| crystal | system | theory | remark | result |
|---|---|---|---|---|
| amorphous gallium-zinc oxide (1:2 Ga:Zn) | Zn atom (bonded to 4 O; 3.07 Å from the defect) at an O vacancy holding one H (charge +1; as H on metal; the missing O was bonded to 1 Ga and 3 Zn; nearest metals Ga at 1.8 Å, Zn at 2.0 Å, Zn at 2.3 Å, Zn at 3.1 Å and Ga at 3.4 Å) | HSE06 on r2SCAN geometries | such values missed their lab check; a learned potential made the glass; includes a lasting rearrangement of the glass | ⁶⁷Zn NQCC (C_Q) 11.9 MHz |
| a-InGaZnO (In:Ga:Zn = 2:1:2) | Zn atom (bonded to 5 O; 2.50 Å from the defect) at interstitial H (charge -1; as a hydroxyl; nearest metals Zn at 2.4 Å, Zn at 2.5 Å, In at 2.7 Å, In at 2.9 Å and In at 3.0 Å) | LAK on r2SCAN geometries | such values missed their lab check; a learned potential made the glass; it may ionize in a larger cell; metals trap two of the electrons, and in HSE06 such forms are almost never as stable as charge +1; includes a lasting rearrangement of the glass | ⁶⁷Zn NQCC (C_Q) 21.1 MHz |
| a-InGaZnO4 (cooling rate 3 K/ps) | Zn atom (bonded to 4 O at 1.92 to 2.05 Å), melt-quench model no. 6, without defects | r2SCAN | such values missed their lab check; a learned potential made the glass | ⁶⁷Zn NQCC (C_Q) 36.0 MHz; ηQ 0.40 |
| amorphous In-Zn oxide (In:Zn = 2:1) | Zn atom (bonded to 5 O; 3.07 Å from the defect) at interstitial H (charge +1; as a hydroxyl; nearest metals Zn at 2.4 Å, In at 2.5 Å, Zn at 2.5 Å, In at 2.9 Å and Zn at 3.1 Å) | r2SCAN | such values missed their lab check; a learned potential made the glass; the sign means little, as η is near 1 | ⁶⁷Zn NQCC (C_Q) -16.9 MHz; ηQ 0.92 |
| amorphous gallium-zinc oxide (1:5 Ga:Zn) | Zn atom (with a share of the trapped electrons; neighbours O at 1.79, 1.83 and 2.50 Å; nearest metal Zn at 2.81 Å; 2.21 Å from the defect) at an O vacancy (charge 0; the missing O was bonded to 1 Ga and 2 Zn; nearest metals Ga at 1.5 Å, Zn at 1.5 Å, Zn at 2.2 Å, Zn at 3.2 Å and Zn at 3.6 Å) | HSE06 on r2SCAN geometries | such values missed their lab check; a learned potential made the glass | ⁶⁷Zn NQCC (C_Q) -60.8 MHz; ηQ 0.02 |
| amorphous indium-zinc oxide (1:5 In:Zn) | Zn atom (bonded to 5 O; 3.28 Å from the defect) at an O vacancy with one H 2.3 Å away (charge -1; as H on metal; the missing O was bonded to 1 In and 4 Zn; the metals nearest to the vacant site are Zn at 1.5 Å, Zn at 1.7 Å, Zn at 2.0 Å, Zn at 2.4 Å and In at 2.4 Å) | LAK on r2SCAN geometries | such values missed their lab check; a learned potential made the glass; it may ionize in a larger cell; metals trap two of the electrons, and in HSE06 such forms are almost never as stable as charge +1 | ⁶⁷Zn NQCC (C_Q) 17.6 MHz |
| a-InGaZnO (In:Ga:Zn = 2:1:3) | Zn atom (bonded to 4 O at 1.89 to 2.15 Å), melt-quench model no. 7, without defects | r2SCAN | such values missed their lab check; a learned potential made the glass | ⁶⁷Zn NQCC (C_Q) -25.5 MHz; ηQ 0.62 |
| amorphous indium-zinc oxide (1:1 In:Zn) | Zn atom (bonded to 4 O; 3.44 Å from the defect) at an O vacancy (charge +2; the missing O was bonded to 4 In; nearest metals In at 2.3 Å, In at 2.5 Å, In at 2.7 Å, In at 2.8 Å and Zn at 3.1 Å) | HSE06 on r2SCAN geometries | such values missed their lab check; a learned potential made the glass; includes a lasting rearrangement of the glass | ⁶⁷Zn NQCC (C_Q) 16.8 MHz |
| amorphous indium-zinc oxide (1:2 In:Zn) | Zn atom (bonded to 3 O and 1 H; to 3 O without the defect; 1.70 Å from the defect) at an O vacancy holding one H (charge +1; as H on metal; the missing O was bonded to 1 In and 3 Zn; nearest metals Zn at 1.9 Å, Zn at 2.0 Å, In at 2.3 Å, Zn at 2.6 Å and Zn at 3.4 Å) | HSE06 on r2SCAN geometries | such values missed their lab check; a learned potential made the glass; the sign means little, as η is near 1 | ⁶⁷Zn NQCC (C_Q) 26.6 MHz |
| amorphous gallium-zinc oxide (2:1 Ga:Zn) | Zn atom (bonded to 5 O; 2.46 Å from the defect) at interstitial H (charge -1; as a hydroxyl; nearest metals Ga at 2.4 Å, Zn at 2.5 Å, Zn at 2.7 Å, Ga at 3.2 Å and Ga at 3.2 Å) | r2SCAN | such values missed their lab check; a learned potential made the glass; metals trap two of the electrons | ⁶⁷Zn NQCC (C_Q) 15.3 MHz; ηQ 0.16 |
| a-InGaZnO (In:Ga:Zn = 1:3:6) | Zn atom (bonded to 3 O at 1.84 to 1.93 Å), melt-quench model no. 8, without defects | r2SCAN | such values missed their lab check; a learned potential made the glass | ⁶⁷Zn NQCC (C_Q) 52.4 MHz; ηQ 0.31 |
| amorphous indium-zinc oxide (1:3 In:Zn) | Zn atom (neighbours O at 1.95, 2.02 and 2.15 Å; H at 1.63 Å; nearest metal Zn at 3.09 Å; 1.63 Å from the defect) at two interstitial H from a split H2 (charge 0; as one H on metal and a hydroxyl; the metals nearest to either H are Zn at 1.6 Å, Zn at 1.7 Å, Zn at 2.5 Å, Zn at 2.5 Å and In at 2.7 Å) | LAK on r2SCAN geometries | such values missed their lab check; a learned potential made the glass; includes a lasting rearrangement of the glass | ⁶⁷Zn NQCC (C_Q) 34.9 MHz; ηQ 0.38 |